First-principles data

surface of dried amorphous SiO₂, with exposed Si atoms under strain and 1.4 free OH per square nanometre, O atom (in C5HF6O2; bonded to C, and to Si of the surface) of reacted hexafluoroacetylacetone (enol) (split into C5HF6O2 (on Si) and H (on O)), surface concentration Γ = 0.69 nm⁻² by HSE06 ΔSCF on r2SCAN+rVV10 geometries (remark: its lab check passed, but had no case like this; one small patch, and a learned potential made the glass; the surface is metastable, as it has a lower form; other products may be lower) => core-level O 1s binding energy (from the vacuum level of the adsorbate-free surface, calibrated to one measured line) 539.40 eV, core-level O 1s binding-energy shift (relative to the substrate's own line) 1.24 eV
HfO₂(1̄11) (monoclinic, hydroxylated, 2.3 terminal OH nm⁻² + 2.3 bridging OH nm⁻²), O atom (bonded to C, and to Hf of the surface; O-C 1.17 Å, O-surface Hf 2.49 Å; one of 2 alike) of intact adsorbed W(CO)6, surface concentration Γ = 0.76 nm⁻² by PBEsol ΔSCF on r2SCAN+rVV10 geometries (remark: its lab check passed, but had no case like this; a bond of the surface opens) => core-level O 1s binding energy (from the vacuum level of the adsorbate-free surface, calibrated to one measured line) 538.12 eV, core-level O 1s binding-energy shift (relative to the substrate's own line) 2.77 eV
OH-terminated amorphous InGaZnO₄ (6.9 OH nm⁻²), surface O atom (bonded to Zn and Ga, and to C of the adsorbate; 0.5 Å below the adsorbate-free surface's top heavy atom) beside intact adsorbed CO2, surface concentration Γ = 0.86 nm⁻² by PBEsol ΔSCF on r2SCAN+rVV10 geometries (remark: its lab check passed, but had no case like this; one small patch, and a learned potential made the glass; the surface is metastable, as it has a lower form; at best metastable, as a reacted form is lower; a bond of the surface opens) => core-level O 1s binding energy (from the vacuum level of the adsorbate-free surface, calibrated to one measured line) 536.81 eV, core-level O 1s binding-energy shift (relative to the substrate's own line) 2.17 eV
bare α-Al₂O₃ (0001) substrate, O atom (bonded to C, and to Al of the surface) of intact adsorbed EtCOOH, surface concentration Γ = 0.73 nm⁻² by r2SCAN ΔSCF on r2SCAN+rVV10 geometries (remark: at best metastable, as a reacted form is lower; less sure, as electrons probably drifted into a level that the hole pulls down) => core-level O 1s binding energy (from the vacuum level of the adsorbate-free surface, calibrated to one measured line) 539.41 eV, core-level O 1s binding-energy shift (relative to the substrate's own line) 4.07 eV, final-state (screening) part of the O 1s shift (relative to the substrate's own line) 0.80 eV
bare Ru(0001), O atom (bonded to Ru, and to 3 Ru of the surface) of intact adsorbed RuO4, coverage 0.99 per nm² by r2SCAN ΔSCF on r2SCAN+rVV10 geometries (remark: its lab check passed, but had no case like this; partly dissociated, with a bond stretched by over 18%; at best metastable, as a reacted form is lower) => core-level O 1s binding energy (from the Fermi level, calibrated to one measured line) 530.39 eV
p(2×2) asymmetric-dimer reconstruction of clean Si(100), O atom (bonded to H and O) of intact adsorbed H2O2, surface concentration Γ = 0.85 nm⁻² by PBEsol ΔSCF on r2SCAN+rVV10 geometries (remark: at best metastable, as a reacted form is lower; less sure, as electrons probably drifted into a level that the hole pulls down) => core-level O 1s binding energy (from the vacuum level of the adsorbate-free surface, calibrated to one measured line) 537.21 eV
bare Si0.5Ge0.5(100), with buckled dimers (p(2×2)), O atom (in ClMoO2; bonded to Mo, and to Si of the surface) of reacted MoO2Cl2 (split into ClMoO2 (on Ge and Si) and Cl (on Si)), coverage 0.82 per nm² by PBEsol ΔSCF on r2SCAN+rVV10 geometries (remark: its lab check passed, but had no case like this; one random arrangement of the alloy; other products may be lower; less sure, as electrons probably drifted into a level that the hole pulls down) => core-level O 1s binding energy (from the vacuum level of the adsorbate-free surface, calibrated to one measured line) 535.98 eV
adsorbate-free W (110) facet, O atom (in Cl2MoO; bonded to Mo, and to W of the surface) of the adsorbed product of the step MoO2Cl2 → MoOCl2* + O*, surface concentration Γ = 0.88 nm⁻² by PBEsol ΔSCF on r2SCAN+rVV10 geometries (remark: its lab check passed, but had no case like this; the product may have lower forms) => core-level O 1s binding energy (from the Fermi level, calibrated to one measured line) 530.25 eV
hydroxylated anatase TiO₂(001) surface (4.7 terminal OH/nm²), surface O atom (bonded to H and Ti, and to Ti of the adsorbate; 0.4 Å above the adsorbate-free surface's top heavy atom) beside the adsorbed product of the step O-H* + TiCl4 → O-TiCl3* + HCl, surface concentration Γ = 0.78 nm⁻² by PBEsol ΔSCF on r2SCAN+rVV10 geometries (remark: its lab check passed, but had no case like this; the real surface's full reconstruction is left out; the product may have lower forms) => core-level O 1s binding energy (from the vacuum level of the adsorbate-free surface, calibrated to one measured line) 537.55 eV, core-level O 1s binding-energy shift (relative to the substrate's own line) 1.87 eV
adsorbate-free Cu (111) facet, O atom (bonded to C, and to 2 Cu of the surface) of intact adsorbed HCHO, surface concentration Γ = 1.14 nm⁻² by RPBE ΔSCF on r2SCAN+rVV10 geometries => core-level O 1s binding energy (from the Fermi level, calibrated to one measured line) 530.42 eV
orthorhombic Hf₀.₅Zr₀.₅O₂ film between (001)-oriented tungsten electrodes, with 6.0 extra oxygen atoms per square nanometer, mean line of the regular O atoms 3 to 5.5 Å from the metal in the orthorhombic Hf0.5Zr0.5O2 in a stack by LAK ΔSCF on r2SCAN geometries (remark: one small model of the interface; the stack has a lower, rebuilt form; the oxide's binding energies are probably too high) => core-level O 1s binding energy (from the Fermi level, calibrated to one measured line) 530.65 eV
clean monoclinic ZrO₂(1̄11) surface, surface O atom (bonded to 2 Zr, and to Zr of the adsorbate; 0.1 Å above the adsorbate-free surface's top heavy atom) beside reacted Zr(NMe2)4 (split into C6H18N3Zr (on O and Zr) and C2H6N (on Zr)), surface concentration Γ = 0.75 nm⁻² by r2SCAN ΔSCF on r2SCAN+rVV10 geometries (remark: its lab check passed, but had no case like this; other products may be lower) => core-level O 1s binding energy (from the vacuum level of the adsorbate-free surface, calibrated to one measured line) 534.99 eV, core-level O 1s binding-energy shift (relative to the substrate's own line) -0.16 eV, initial-state part of the O 1s shift (relative to the substrate's own line) -0.23 eV, final-state (screening) part of the O 1s shift (relative to the substrate's own line) 0.07 eV
bare Mo(110), O atom (bonded to H and C, and to Mo of the surface; donating an H bond to O) of intact adsorbed acetylacetone (enol), coverage 0.89 per nm² by r2SCAN ΔSCF on r2SCAN+rVV10 geometries (remark: its lab check passed, but had no case like this) => core-level O 1s binding energy (from the Fermi level, calibrated to one measured line) 532.76 eV
monoclinic HfO₂(001) sandwiched between TaC(001) electrodes, O atom (bonded to 3 Hf at 2.04 to 2.14 Å; 4.7 Å into the monoclinic HfO2(001) from the electrode's outer plane) in a stack by r2SCAN ΔSCF (remark: atoms' shifts narrowly missed their lab check; one small model of the interface; the oxide's binding energies are probably too high) => core-level O 1s binding energy (from the Fermi level, calibrated to one measured line) 531.54 eV